First-principles data

CsTiSnBr₆ (C2, No. 5) / r²SCAN+U+rVV10 / zz component of the Cs electric-field-gradient tensor in its principal axis system: 4.28 ×10²¹ V/m² / quadrupole asymmetry parameter for cesium: 0.51 / Cs quadrupolar coupling constant C_Q (absolute value): 0.355 MHz / highest pure quadrupole resonance frequency of cesium: 0.074 MHz / zz component of the Ti electric-field-gradient tensor in its principal axis system: 6.67 ×10²¹ V/m² / quadrupole asymmetry parameter for titanium: 0.04
Sr2Ni3PdSn4 (P-4m2) / r2SCAN meta-GGA / zz component of the Sr electric-field-gradient tensor in its principal axis system: 0.88 ×10²¹ V/m² / quadrupole asymmetry parameter for strontium: 0.08 / Sr quadrupolar coupling constant C_Q (absolute value): 6.51 MHz / highest pure quadrupole resonance frequency of strontium: 1.08 MHz / zz component of the Pd electric-field-gradient tensor in its principal axis system: 4.73 ×10²¹ V/m² / quadrupole asymmetry parameter for palladium: 0.00
Ba₃Mg₂Zn₄ (C2/m, No. 12) / r2SCAN meta-GGA / zz component of the Mg electric-field-gradient tensor in its principal axis system: -0.97 ×10²¹ V/m² / quadrupole asymmetry parameter for magnesium: 0.02 / Mg quadrupolar coupling constant C_Q (absolute value): 4.68 MHz / highest pure quadrupole resonance frequency of magnesium: 1.41 MHz
La₃PdIn₅ (P6̄2m, No. 189) / r2SCAN meta-GGA / zz component of the La electric-field-gradient tensor in its principal axis system: -6.40 ×10²¹ V/m² / quadrupole asymmetry parameter for lanthanum: 0.13 / La quadrupolar coupling constant C_Q (absolute value): 31.9 MHz / highest pure quadrupole resonance frequency of lanthanum: 6.82 MHz / zz component of the Pd electric-field-gradient tensor in its principal axis system: -0.38 ×10²¹ V/m² / quadrupole asymmetry parameter for palladium: 0.00
RhZnSn (P4/nmm, No. 129) / r2SCAN meta-GGA / zz component of the Rh electric-field-gradient tensor in its principal axis system: -6.04 ×10²¹ V/m² / quadrupole asymmetry parameter for rhodium: 0.00 / zz component of the Zn electric-field-gradient tensor in its principal axis system: -1.19 ×10²¹ V/m² / quadrupole asymmetry parameter for zinc: 0.00 / Zn quadrupolar coupling constant C_Q (absolute value): 3.52 MHz / highest pure quadrupole resonance frequency of zinc: 1.06 MHz
Rh₂FeSi (P4/mmm, No. 123) / r2SCAN meta-GGA / zz component of the Rh electric-field-gradient tensor in its principal axis system: 0.70 ×10²¹ V/m² / quadrupole asymmetry parameter for rhodium: 0.00 / zz component of the Fe electric-field-gradient tensor in its principal axis system: 3.17 ×10²¹ V/m² / quadrupole asymmetry parameter for iron: 0.00 / zz component of the Si electric-field-gradient tensor in its principal axis system: -1.96 ×10²¹ V/m² / quadrupole asymmetry parameter for silicon: 0.00
CaMg3Rh2 (P6/mmm) / r2SCAN meta-GGA / zz component of the Rh electric-field-gradient tensor in its principal axis system: -6.85 ×10²¹ V/m² / quadrupole asymmetry parameter for rhodium: 0.72
RbCu₂TaSe₄ (Ama2, No. 40) / r²SCAN+rVV10 / zz component of the Rb electric-field-gradient tensor in its principal axis system: -1.29 ×10²¹ V/m² / quadrupole asymmetry parameter for rubidium: 0.22 / Rb quadrupolar coupling constant C_Q (absolute value): 4.17 MHz / highest pure quadrupole resonance frequency of rubidium: 2.10 MHz / zz component of the Ta electric-field-gradient tensor in its principal axis system: -6.17 ×10²¹ V/m² / quadrupole asymmetry parameter for tantalum: 0.14
RbSnF₅ (C2/c, No. 15) / r2SCAN meta-GGA / zz component of the Rb electric-field-gradient tensor in its principal axis system: -2.02 ×10²¹ V/m² / quadrupole asymmetry parameter for rubidium: 0.60 / Rb quadrupolar coupling constant C_Q (absolute value): 6.54 MHz / highest pure quadrupole resonance frequency of rubidium: 3.46 MHz / zz component of the Sn electric-field-gradient tensor in its principal axis system: 21.6 ×10²¹ V/m² / quadrupole asymmetry parameter for tin: 0.24
Ra₃Bi₂MgO₉ (P3̄m1, No. 164) / r2SCAN meta-GGA / zz component of the Bi electric-field-gradient tensor in its principal axis system: 8.88 ×10²¹ V/m² / quadrupole asymmetry parameter for bismuth: 0.00 / Bi quadrupolar coupling constant C_Q (absolute value): 90.6 MHz / highest pure quadrupole resonance frequency of bismuth: 15.1 MHz / zz component of the Mg electric-field-gradient tensor in its principal axis system: -0.06 ×10²¹ V/m² / quadrupole asymmetry parameter for magnesium: 0.00
SrAg₄Zn₂ (I4/mmm, No. 139) / r2SCAN meta-GGA / zz component of the Sr electric-field-gradient tensor in its principal axis system: -1.64 ×10²¹ V/m² / quadrupole asymmetry parameter for strontium: 0.00 / Sr quadrupolar coupling constant C_Q (absolute value): 12.1 MHz / highest pure quadrupole resonance frequency of strontium: 2.02 MHz / zz component of the Ag electric-field-gradient tensor in its principal axis system: 6.80 ×10²¹ V/m² / quadrupole asymmetry parameter for silver: 0.66
YbNi2Si2 (I4/mmm) / r2SCAN meta-GGA / zz component of the Ni electric-field-gradient tensor in its principal axis system: -0.47 ×10²¹ V/m² / quadrupole asymmetry parameter for nickel: 0.00 / Ni quadrupolar coupling constant C_Q (absolute value): 1.84 MHz / highest pure quadrupole resonance frequency of nickel: 0.919 MHz / zz component of the Si electric-field-gradient tensor in its principal axis system: 2.09 ×10²¹ V/m² / quadrupole asymmetry parameter for silicon: 0.00
ZrNi₆In (P4/mmm, No. 123) / r2SCAN meta-GGA / zz component of the Zr electric-field-gradient tensor in its principal axis system: 1.68 ×10²¹ V/m² / quadrupole asymmetry parameter for zirconium: 0.00 / Zr quadrupolar coupling constant C_Q (absolute value): 7.17 MHz / highest pure quadrupole resonance frequency of zirconium: 2.15 MHz / zz component of the In electric-field-gradient tensor in its principal axis system: -0.14 ×10²¹ V/m² / quadrupole asymmetry parameter for indium: 0.00
Ni2CuZn6 (P-3m1) / r2SCAN meta-GGA / zz component of the Ni electric-field-gradient tensor in its principal axis system: -0.45 ×10²¹ V/m² / quadrupole asymmetry parameter for nickel: 0.00 / Ni quadrupolar coupling constant C_Q (absolute value): 1.78 MHz / highest pure quadrupole resonance frequency of nickel: 0.889 MHz / zz component of the Cu electric-field-gradient tensor in its principal axis system: 0.27 ×10²¹ V/m² / quadrupole asymmetry parameter for copper: 0.00
LiCuPaTe₃ (Cmcm, No. 63) / r²SCAN+rVV10 / zz component of the Li electric-field-gradient tensor in its principal axis system: 0.109 ×10²¹ V/m² / quadrupole asymmetry parameter for lithium: 0.01 / Li quadrupolar coupling constant C_Q (absolute value): 0.105 MHz / highest pure quadrupole resonance frequency of lithium: 0.053 MHz / zz component of the Cu electric-field-gradient tensor in its principal axis system: -1.01 ×10²¹ V/m² / quadrupole asymmetry parameter for copper: 0.76
CaCrO3 (Pnma) / r²SCAN+U / zz component of the Ca electric-field-gradient tensor in its principal axis system: 2.07 ×10²¹ V/m² / quadrupole asymmetry parameter for calcium: 0.78 / Ca quadrupolar coupling constant C_Q (absolute value): 2.04 MHz / highest pure quadrupole resonance frequency of calcium: 0.409 MHz / zz component of the Cr electric-field-gradient tensor in its principal axis system: -6.34 ×10²¹ V/m² / quadrupole asymmetry parameter for chromium: 0.45
Ta₆Cr₅Mn (Immm, No. 71) / r2SCAN meta-GGA / zz component of the Mn electric-field-gradient tensor in its principal axis system: 0.05 ×10²¹ V/m² / quadrupole asymmetry parameter for manganese: 0.24 / Mn quadrupolar coupling constant C_Q (absolute value): 0.373 MHz / highest pure quadrupole resonance frequency of manganese: 0.110 MHz
YMgAu4Ga2 (R-3m) / r2SCAN meta-GGA / zz component of the Ga electric-field-gradient tensor in its principal axis system: 4.01 ×10²¹ V/m² / quadrupole asymmetry parameter for gallium: 0.00 / Ga quadrupolar coupling constant C_Q (absolute value): 16.6 MHz / highest pure quadrupole resonance frequency of gallium: 8.29 MHz
Ti2NiB2 (Cmmm) / r2SCAN meta-GGA / zz component of the Ti electric-field-gradient tensor in its principal axis system: -1.45 ×10²¹ V/m² / quadrupole asymmetry parameter for titanium: 0.12 / Ti quadrupolar coupling constant C_Q (absolute value): 8.65 MHz / highest pure quadrupole resonance frequency of titanium: 1.85 MHz / zz component of the Ni electric-field-gradient tensor in its principal axis system: 3.19 ×10²¹ V/m² / quadrupole asymmetry parameter for nickel: 0.04
CsTl₂TaO₄ (Imm2, No. 44) / r2SCAN meta-GGA / zz component of the Cs electric-field-gradient tensor in its principal axis system: 6.68 ×10²¹ V/m² / quadrupole asymmetry parameter for cesium: 0.27 / Cs quadrupolar coupling constant C_Q (absolute value): 0.554 MHz / highest pure quadrupole resonance frequency of cesium: 0.118 MHz / zz component of the Tl electric-field-gradient tensor in its principal axis system: -15.8 ×10²¹ V/m² / quadrupole asymmetry parameter for thallium: 0.87
Sr₂GdTaO₆ (C2/m, No. 12) / r2SCAN meta-GGA / zz component of the Sr electric-field-gradient tensor in its principal axis system: -5.42 ×10²¹ V/m² / quadrupole asymmetry parameter for strontium: 0.59 / Sr quadrupolar coupling constant C_Q (absolute value): 39.9 MHz / highest pure quadrupole resonance frequency of strontium: 6.47 MHz / zz component of the Gd electric-field-gradient tensor in its principal axis system: -7.36 ×10²¹ V/m² / quadrupole asymmetry parameter for gadolinium: 0.25
TbPdSb (P6₃/mmc, No. 194) / r2SCAN meta-GGA / zz component of the Pd electric-field-gradient tensor in its principal axis system: 9.53 ×10²¹ V/m² / quadrupole asymmetry parameter for palladium: 0.00 / Pd quadrupolar coupling constant C_Q (absolute value): 152 MHz / highest pure quadrupole resonance frequency of palladium: 45.6 MHz / zz component of the Sb electric-field-gradient tensor in its principal axis system: -7.18 ×10²¹ V/m² / quadrupole asymmetry parameter for antimony: 0.00
In₆GaSn₂ (C2/m, No. 12) / r2SCAN meta-GGA / zz component of the Ga electric-field-gradient tensor in its principal axis system: 3.98 ×10²¹ V/m² / quadrupole asymmetry parameter for gallium: 0.02 / Ga quadrupolar coupling constant C_Q (absolute value): 16.5 MHz / highest pure quadrupole resonance frequency of gallium: 8.23 MHz / zz component of the Sn electric-field-gradient tensor in its principal axis system: 5.96 ×10²¹ V/m² / quadrupole asymmetry parameter for tin: 0.01
Rb3Li2AuF9 (P-3m1) / r2SCAN meta-GGA / zz component of the Li electric-field-gradient tensor in its principal axis system: 0.21 ×10²¹ V/m² / quadrupole asymmetry parameter for lithium: 0.04 / Li quadrupolar coupling constant C_Q (absolute value): 0.208 MHz / highest pure quadrupole resonance frequency of lithium: 0.104 MHz
Ba2MgMo4O10(SeO3)4 (P1) / r²SCAN+U / zz component of the Mg electric-field-gradient tensor in its principal axis system: 3.53 ×10²¹ V/m² / quadrupole asymmetry parameter for magnesium: 0.35 / Mg quadrupolar coupling constant C_Q (absolute value): 17.0 MHz / highest pure quadrupole resonance frequency of magnesium: 4.98 MHz
SrCr₅S₈ (Cm, No. 8) / r2SCAN meta-GGA / zz component of the Sr electric-field-gradient tensor in its principal axis system: -5.25 ×10²¹ V/m² / quadrupole asymmetry parameter for strontium: 0.31 / Sr quadrupolar coupling constant C_Q (absolute value): 38.8 MHz / highest pure quadrupole resonance frequency of strontium: 6.41 MHz
AgZn₄Ga (C2/c, No. 15) / r2SCAN meta-GGA / zz component of the Ag electric-field-gradient tensor in its principal axis system: 3.34 ×10²¹ V/m² / quadrupole asymmetry parameter for silver: 0.42 / zz component of the Ga electric-field-gradient tensor in its principal axis system: 5.65 ×10²¹ V/m² / quadrupole asymmetry parameter for gallium: 0.03 / Ga quadrupolar coupling constant C_Q (absolute value): 23.4 MHz / highest pure quadrupole resonance frequency of gallium: 11.7 MHz
AcPS (Pnma, No. 62) / r²SCAN+rVV10 / zz component of the P electric-field-gradient tensor in its principal axis system: -12.6 ×10²¹ V/m² / quadrupole asymmetry parameter for phosphorus: 0.61
Fr₂LiTlBr₆ (Fm3̄m, No. 225) / r²SCAN+rVV10 / zz component of the Fr electric-field-gradient tensor in its principal axis system: 0.00 ×10²¹ V/m² / zz component of the Li electric-field-gradient tensor in its principal axis system: 0.00 ×10²¹ V/m² / zz component of the Tl electric-field-gradient tensor in its principal axis system: 0.00 ×10²¹ V/m² / zz component of the Br electric-field-gradient tensor in its principal axis system: 31.7 ×10²¹ V/m² / quadrupole asymmetry parameter for bromine: 0.00 / Br quadrupolar coupling constant C_Q (absolute value): 237 MHz
Ag₃FeCl₂F₆ (C2/m, No. 12) / r²SCAN+U / zz component of the Fe electric-field-gradient tensor in its principal axis system: -6.69 ×10²¹ V/m² / quadrupole asymmetry parameter for iron: 0.30 / zz component of the Cl electric-field-gradient tensor in its principal axis system: -16.5 ×10²¹ V/m² / quadrupole asymmetry parameter for chlorine: 0.67 / Cl quadrupolar coupling constant C_Q (absolute value): 32.5 MHz / highest pure quadrupole resonance frequency of chlorine: 17.4 MHz
Lu(HSeO₃)(SeO₃)·2H₂O (P2₁2₁2₁, No. 19) / r²SCAN+rVV10 / zz component of the Lu electric-field-gradient tensor in its principal axis system: -4.77 ×10²¹ V/m² / quadrupole asymmetry parameter for lutetium: 0.41 / Lu quadrupolar coupling constant C_Q (absolute value): 402 MHz / highest pure quadrupole resonance frequency of lutetium: 84.7 MHz
NaBi₂PaS₆ (R3, No. 146) / r²SCAN+rVV10 / zz component of the Na electric-field-gradient tensor in its principal axis system: 0.29 ×10²¹ V/m² / quadrupole asymmetry parameter for sodium: 0.00 / Na quadrupolar coupling constant C_Q (absolute value): 0.739 MHz / highest pure quadrupole resonance frequency of sodium: 0.370 MHz / zz component of the Pa electric-field-gradient tensor in its principal axis system: 4.96 ×10²¹ V/m² / quadrupole asymmetry parameter for protactinium: 0.00